CH4 adsorbate on the Co/Si-terminated CoSi2(110) facet; r2SCAN+rVV10//rev-vdW-DF2 (remark: the same calculation in rev-vdW-DF2 missed its lab check); adsorption energy E_ads (negative = bound) -0.18 eV
diamond cubic Si, Nb_Si, spin magnetic moments of 1 and 2 μB in charge states 0 and -1, respectively; r²SCAN (remark: such values missed their lab check); structural relaxation energy of the q = 0 state from the atomic positions of the q = -1 state 0.03 eV; Huang–Rhys factor on the q = 0 potential energy surface, starting from the q = -1 structure 1.1; 1D effective phonon energy ħΩ, charge 0, 0/-1 CCD 26 meV; structural relaxation energy of the q = -1 state from the atomic positions of the q = 0 state 0.03 eV; Huang–Rhys factor on the q = -1 potential energy surface, starting from the q = 0 structure 1.1; 1D effective phonon energy ħΩ, charge -1, 0/-1 CCD 26 meV
a 5-atom Fe cluster on bare TiN(111), ending in Ti, lowest form found, unreacted with the surface; PBEsol (remark: the same calculation in r2SCAN+rVV10 missed its lab check; the slab's magnetism may be an artefact; its magnetic state differs between methods); average adatom–adatom binding energy per atom of the cluster, isolated-adatom reference (positive = attractive) 0.41 eV; energy cost of splitting off one atom as an isolated adatom 0.64 eV; per-atom energy with the bulk metal as zero 0.56 eV; energy released per atom on forming the adsorbed cluster from free gas-phase atoms (positive if exothermic) 5.10 eV; binding energy relative to separate adsorbed clusters of 3 and 2 atoms (positive if bound) 0.78 eV
aqueous-phase scission of the germanium–silicon bond in Ge(GeH3)(SiH3)(OH)-SiH3 (a molecular model for SiGe) by the HF2⁻ ion, microsolvated by 3 additional H2O, c(etchant) = 1 mol/L, direct path without an adduct; r2SCAN-D4/SMD//B3LYP-D4 (remark: this method missed its lab check; no saddle was found, so a constrained structure stands in for it); Gibbs free energy of the first transition state (Ge-F bond formation and Ge-Si bond cleavage) relative to the separated reactants at 25 °C 142.2 kJ/mol
Ge (001) (2×1 phase, H-capped elsewhere), band of the symmetric Ge-H stretch of GeH3 bonded to Ge (one mode per cell) at the reacting site before the step GeH3* → GeH* + H2(g) (at the two atoms of one dimer (Ge-GeH3 and Ge-H)), 2.6 nm² surface cell; PBEsol; ⟨d⟩ of the stretching bonds 1.537 Å
Ag (space group Fm-3m), Zr migration by the vacancy mechanism, path: the lowest for long-range travel, on Ag's site, paired with a vacancy of Ag; RPBE (remark: a rival form or path lies close; the same calculation in PBEsol missed its lab check); volume of migration, defined as +∂E_m/∂p -0.2 Å³; rate of change of the diffusion barrier with equibiaxial tensile strain in the (111) plane, lowest value over orientations -18 meV/%; biaxial strain sensitivity of the activation energy for migration, (111) plane, tension positive, signed maximum over orientations 19 meV/%; smallest signed change in migration barrier per unit tensile strain over all orientations, uniaxial stress along [100] -50 meV/%; highest change in migration barrier per unit tensile strain over all orientations, uniaxial stress along [100] 25 meV/%
amorphous In-Ga oxide (In:Ga = 1:2), 108 O atoms, defect-free, quenched sample 1; r²SCAN (remark: not checked against measurements; a learned potential made the glass); mean initial-state O 1s BE shift of the 21 atoms with 3 Ga nearest neighbors (vs. the overall O mean) 0.06 eV; mean initial-state 1s binding energy of the 19 O atoms bound to 2 In and 1 Ga minus that of all O atoms -0.24 eV; mean initial-state 1s binding energy of the 18 O atoms bound to 2 In and 2 Ga minus that of all O atoms 0.10 eV; mean initial-state 1s binding energy of the 4 O atoms bound to 3 In and 1 Ga minus that of all O atoms 0.18 eV; mean initial-state 1s binding energy of the 36 O atoms bound to 1 In and 2 Ga minus that of all O atoms 0.00 eV; mean initial-state 1s binding energy of the 9 O atoms bound to 1 In and 3 Ga minus that of all O atoms 0.08 eV
NaZnSb (space group P4/nmm), at the r2SCAN equilibrium geometry; r²SCAN (remark: it has a gap, or nearly one, in some functional, so may be no metal); Sharvin conductance per unit area through the (001) plane 0.0165 ×10¹⁵ S/m²; Sharvin conductance per unit area through the (100) plane 0.0579 ×10¹⁵ S/m²; Sharvin conductance per unit area through the (110) plane 0.0641 ×10¹⁵ S/m²; Sharvin conductance per unit area through the (101) plane 0.0524 ×10¹⁵ S/m²; Sharvin conductance per unit area through the (111) plane 0.0597 ×10¹⁵ S/m²
the 180° domain wall on (010) in polar orthorhombic (Pca21) ZrO2, with the tetragonal pattern kept and the polar layers shifted by half a cell, at +1% biaxial strain across the polar axis; HSE06 on r2SCAN+rVV10 geometries (remark: not checked against measurements); DW energy 213.2 mJ/m²; barrier to translate the whole wall by one step with each O remaining in its original cation tetrahedron 59.4 mJ/m²
amorphous In-Zn oxide (In:Zn = 1:1), In atom (neighbours O at 2.12, 2.13, 2.15, 2.20 and 2.23 Å; nearest metal Zn at 3.11 Å; 3.04 Å from the defect) at interstitial H (charge +1; as a hydroxyl; nearest metals In at 2.6 Å, Zn at 2.6 Å, In at 2.7 Å, In at 2.9 Å and In at 3.0 Å); r²SCAN (remark: such values missed their lab check, which had only other elements; a learned potential made the glass; includes a lasting rearrangement of the glass); ¹¹⁵In nuclear quadrupole coupling constant (C_Q) 323 MHz; electric-field-gradient (EFG) asymmetry η 0.20
a-SiN:H with 20 at.% H (Si44N62H26 model), reaction Si-H + CH3OH → Si-OCH3 + H2 of one molecule with one Si-H bond, single representative bond, r = 1.47 Å, attacked Si: r(Si-H) = 1.47 Å, r(Si-N) = 1.70/1.73/1.78 Å, leaving H: bound to 1 Si; rev-vdW-DF2 on r2SCAN+rVV10 geometries (remark: the same calculation in r2SCAN+rVV10 missed its lab check on reaction energies; the glass is a bond-switching model); net reaction energy (zero at infinitely separated molecule and glass, byproduct evolved as free gas, exothermic negative) -0.54 eV
the gas-phase ion-pair formation e⁻ + SiOCl2 → SiCl2⁺ + O⁻ + e⁻; B2GP-PLYP-D3(BJ)//ωB97X-D3(BJ) (remark: not checked against measurements); 0 K thermochemical limit for the reaction 13.59 eV